DFT results

crystal & symmetry & case & method & remark & cell volume per atom [A^3/atom] \\
\hline
FLi$_{2}$N & P$\bar{6}$m2 & pressurized to 10 GPa & SevenNet-l3i5 (machine-learned potential) & doubtful: it relaxed to a cell whose proportions differ from the given one's by over 8% & 8 \\